First-principles data

Within DFT (r2SCAN), VMoO5 [Pnma] is found to have a bulk modulus K of 82 GPa.
Sc3MgN [Pm-3m, #221] was studied in r2SCAN+rVV10, where its cell volume per atom equals 18 Å^3/atom.